{"formula": "orthorhombic BiGaO₄", "sg": "Cmmm", "xc": "HSE06", "heat of formation [eV per atom]": -1.17}
{"formula": "inverse spinel CdIn₂S₄", "sg": "Imma", "xc": "r2SCAN", "heat of formation [eV per atom]": -0.76}
{"formula": "tetragonal LaHfSb", "sg": "I4/mmm", "xc": "r2SCAN", "heat of formation [eV per atom]": -0.83}
{"formula": "orthorhombic Mg₃Ga₆As₈", "sg": "Pmm2", "xc": "r2SCAN", "heat of formation [eV per atom]": -0.45}
{"formula": "trigonal Bi₂NiO₆", "sg": "P321", "xc": "r²SCAN+U", "heat of formation [eV per atom]": -1.05}
{"formula": "hexagonal KW₆N₉", "sg": "P6̄2m", "xc": "r2SCAN", "heat of formation [eV per atom]": -0.44}
{"formula": "tetragonal NaIr₅P₃", "sg": "P4/nmm", "xc": "r2SCAN", "heat of formation [eV per atom]": -0.51}
{"formula": "tetragonal Na₄FeS₄", "sg": "P4̄2₁c", "xc": "r²SCAN+rVV10", "heat of formation [eV per atom]": -0.99}
{"formula": "monoclinic Cd₇Zn₂(OH)Se₂S₆Cl", "sg": "P2₁/m", "xc": "HSE06+D3", "heat of formation [eV per atom]": -0.84}
{"formula": "monoclinic Ba₃AgTeO₆F", "sg": "P2₁/m", "xc": "r2SCAN", "heat of formation [eV per atom]": -2.33}
{"formula": "orthorhombic Ru₃GaGe₂", "sg": "Cmmm", "xc": "r2SCAN", "heat of formation [eV per atom]": -0.29}
{"formula": "monoclinic YGeNbO₆", "sg": "P2₁/c", "xc": "r2SCAN", "heat of formation [eV per atom]": -2.85}